First-principles data

HSE06 + transition-state theory with r2SCAN prefactors gives an interstitial H2 molecule in amorphous InGaZnO4 of low density (5.53 g/cm³) (mean over sites beside voids) (remark: a learned potential made the glass; not checked against measurements) a log10 of the per-second rate, lowest barrier, for H2 → metal-site H + hydroxyl at charge 0 and 100 °C of 2.9, a log10 of the per-second rate, lowest barrier, for H2 → metal-site H + hydroxyl at charge 0 and 250 °C of 5.3 and a log10 of the per-second rate, lowest barrier, for H2 → metal-site H + hydroxyl at charge 0 and 400 °C of 6.6. DD-PBE0 + transition-state theory with r2SCAN prefactors gives two H sitting in one O vacancy of amorphous In-Zn oxide having In:Zn = 1:1 (site average) (remark: a learned potential made the glass; not checked against measurements; a larger cell would probably lower r2SCAN's barrier at most sites) a common logarithm of the lowest-barrier rate per second for one of two metal-bound H moving to form a hydroxyl, the other H staying on metal, q = 0, 100 °C of -0.5, a common logarithm of the lowest-barrier rate per second for one of two metal-bound H moving to form a hydroxyl, the other H staying on metal, q = 0, 250 °C of 3.3 and a common logarithm of the lowest-barrier rate per second for one of two metal-bound H moving to form a hydroxyl, the other H staying on metal, q = 0, 400 °C of 5.4. HISS + transition-state theory with r2SCAN prefactors gives O vacancy in amorphous In–Ga–Zn–O with a cation ratio In:Ga:Zn of 1:1:4 (site average) (remark: a learned potential made the glass; not checked against measurements) a common logarithm of the vacancy jump frequency in s⁻¹ over the lowest barrier, charge state +2, at 100 °C of 3.7, a common logarithm of the vacancy jump frequency in s⁻¹ over the lowest barrier, charge state +2, at 250 °C of 6.4 and a common logarithm of the vacancy jump frequency in s⁻¹ over the lowest barrier, charge state +2, at 400 °C of 7.9. DD-PBE0 + transition-state theory with r2SCAN prefactors gives amorphous In-Zn-O (In:Zn = 1:2) containing one interstitial H2 molecule (averaged over void-adjacent sites) (remark: a learned potential made the glass; not checked against measurements) a log10 of the per-second rate, lowest barrier, for H2 → metal-site H + hydroxyl at charge 0 and 100 °C of 7.2, a log10 of the per-second rate, lowest barrier, for H2 → metal-site H + hydroxyl at charge 0 and 250 °C of 8.5 and a log10 of the per-second rate, lowest barrier, for H2 → metal-site H + hydroxyl at charge 0 and 400 °C of 9.3.